Computed values

Fe3WMo2Ge2 (space group #25) / GGA-PBEsol (remark: doubtful: it includes the strain energy of another functional's geometry) / E_mix (ref. Mo3Fe3Ge2 and W3Fe3Ge2, both Pmmm) 12.07 meV per atom